Calculated properties

r2SCAN predicts that As on Si's site next to C on O's site in α-quartz SiO2 (P3221) (net spin 0 μB at charge -1 and 1 μB at charge -2, in a metastable form at charge -1) (remark: it has rearranged away from the named sites; one charge is never the lowest (negative U); the pair isn't bound at some charges) has a generalised configuration coordinate offset ΔQ between the -1 and -2 charge states of 5.51 amu^½ Å and a peak atomic displacement for the -1/-2 charge-state pair of 0.46 Å.
HSE06 predicts that an O vacancy adjacent to an Al dopant on a Hf site in ferroelectric orthorhombic hafnium dioxide (charge 0, spin 1/2, on the O site with 4 Hf at a mean 2.18 Å, about C1 symmetry, nucleus: Hf with 7 O at 2.06 to 2.25 Å, 3.75 Å from the atom with the most spin) (remark: hardly checked against measurements for such a metal; the electron may be partly the host's own; the orbital term is left out, and may be large; the isotropic part lacks core polarization) has a smallest-magnitude principal value of the ¹⁷⁷Hf hyperfine tensor of 13.8 MHz, a ¹⁷⁷Hf HFC principal value A_ii (second largest in magnitude) of 14.0 MHz and a ¹⁷⁷Hf HFC principal value A_ii (greatest in magnitude) of 15.6 MHz.